Simulation summary

Formula & Symmetry & Case & Functional & Result \\
\hline
Mg4SSeTe2 & No. 38 & - & HSE06 hybrid DFT & formation energy per atom -1.2 eV atom⁻¹ \\
Cd$_3$Hg$_2$SSe$_4$ & R3m, #160 & - & r2SCAN meta-GGA & a-axis length 4.315 Å; unit-cell parameter c 52.84 Å; mass density 6.351 g/cm³; mean nearest-neighbor separation 2.629 Å \\
SnSi$_7$ & Pmm2, #25 & P = 0.5 GPa & TASK & calculated direct band gap 0.848 eV \\
ZrTiPt$_2$Si$_2$ & P$\bar{4}$m2, #115 & - & Hartree-Fock & V/N 18 Å³ per atom \\